Computed values

At the r2SCAN+rVV10 level, a vacuum-separated HfO2 (010) slab containing 4 cation planes and constructed from the non-centrosymmetric orthorhombic structure (space group Pca2_1) (polar axis c, with 2 × (O replaced by 2 F) on each face per 26 Å² cell) (remark: not checked against measurements; it may have no barrier to the lower form; only metastable) shows a ⟨dM–F⟩ for μ_2-F at the lower-E_vac surface of 2.12 angstrom, an average QTAIM atomic charge of F coordinated to 2 cations at the surface with the lower vacuum level of -0.74 e, a ⟨dM–O⟩ for μ_4-O at the lower-E_vac surface of 2.19 angstrom and an average QTAIM atomic charge of O coordinated to 4 cations at the surface with the lower vacuum level of -1.33 e.